Computed values

(101) face of α-cristobalite (SiO2) bearing 4.9 single silanols (≡Si–OH) per square nanometre, reaction O-SiI3* + NH3 → O-SiI2(NH2)* + HI (co-reactant's ligand exchange; following O-H* + SiI4 → O-SiI3* + HI; the grafted Si is bonded to one O of the surface), cell area 1.63 nm² by rev-vdW-DF2//r2SCAN+rVV10 (remark: not checked against measurements) -> adsorption energy prior to reaction (negative values indicate binding) -0.71 eV, ΔE_rxn (separated reactants → separated products) -0.02 eV, overall reaction energy at the most favourable site found (isolated reactants → isolated products) -0.11 eV, relative energy of the adsorbed product state before desorption (separated reactants = 0) -0.40 eV, gaseous product desorption energy 0.37 eV